DFT results

When RbCuSb₂Se₄·H₂O [Pnma, orthorhombic] is calculated with DFT (r2SCAN), the heat of formation is -0.67 eV per atom. When BaWN₃ [P2, monoclinic] is calculated with r2SCAN shifted to the HSE06 gap, the refractive index in the long-wavelength limit is 2.61, the ε_inf is 6.79, the real part of the complex refractive index at 589 nm is 3.39, the double refraction at long wavelengths is 0.655, the 589 nm birefringence is 2.029 and the photon energy hν at the 1 per micron onset of direct absorption is 2.11 eV.